Mg3CdHg2S6 (C2/m, No. 12) by r2SCAN (remark: doubtful: it includes the strain energy of another functional's geometry) => ΔE_mix vs. R-3m MgHgS2 and R-3m MgCdS2 -1.566 meV/atom